Simulation summary

Calculations on amorphous Ti23Ta22Te55 oxide with r2SCAN+rVV10 (remark: a learned potential made the glass) yield a cv (harmonic, 100 K) of 0.172 J/g·K, a cv (harmonic, 150 K) of 0.247 J/g·K, a cv (harmonic, 200 K) of 0.305 J/g·K, a cv (harmonic, 250 K) of 0.349 J/g·K, a cv (harmonic, 300 K) of 0.381 J/g·K and a cv (harmonic, 400 K) of 0.423 J/g·K. With r2SCAN+rVV10, we obtain for amorphous Al61Si23Y16 oxide (remark: a learned potential made the glass) a cv (harmonic, 100 K) of 0.226 J/g·K, a cv (harmonic, 150 K) of 0.370 J/g·K, a cv (harmonic, 200 K) of 0.494 J/g·K, a cv (harmonic, 250 K) of 0.595 J/g·K, a cv (harmonic, 300 K) of 0.676 J/g·K and a cv (harmonic, 400 K) of 0.789 J/g·K.